Task: estimate the HISS result for a neutral zinc vacancy in Mg-Zn compound Mg4Zn3 (R-3) (calculated in a cell of 28 atoms).
Answer: DOS within ~0.4 eV of EF 0.262 states/eV per atom

Task: estimate the r2SCAN meta-GGA result for a neutral interstitial carbon atom in Ta-Nb-W-Co compound Ta2NbWCo8 (P3m1) (calculated in a cell of 36 atoms).
Answer: DOS within ~0.4 eV of EF 1.091 states/eV per atom, spin polarization near the Fermi level -21.65 %, total spin moment ms of the cell 37.79 μ_B and maximum site-projected spin moment 1.818 μ_B

Task: estimate the DFT (PBEsol) result for uranium nitride chloride (P4/nmm) (remark: doubtful).
Answer: DOS within ~0.4 eV of EF 1.633 states/eV per atom and spin polarization near the Fermi level 94.23 %

Q: What does DFT (PBEsol) give for substitutional zinc on the magnesium site (site 4 of 5) in ordered Mg3In0.75Ga0.25 (P4/mmm) (1 of 48 replaced)?
A: The DOS within ~0.4 eV of EF is 0.381 states/eV per atom.

Q: What does r2SCAN meta-GGA give for substitutional cadmium on the magnesium site in Ca-Mg-Sn compound CaMg4Sn3 (P4/mmm) (6.25% Cd doping)?
A: The DOS within ~0.4 eV of EF is 0.200 states/eV per atom.

Task: estimate the r2SCAN meta-GGA result for the Ti-W compound Ti2W5 (Fmmm).
Answer: DOS within ~0.4 eV of EF 0.797 states/eV per atom

Task: estimate the HSE06 hybrid DFT result for a neutral zirconium vacancy in Mg-Zr-Pd compound MgZr2Pd9 (P4/mmm) (calculated in a cell of 24 atoms).
Answer: DOS within ~0.4 eV of EF 0.531 states/eV per atom

Q: What does vdW-DF-C09 give for the Ni-Al compound Ni3Al8 (C2/m)?
A: The DOS within ~0.4 eV of EF is 0.485 states/eV per atom.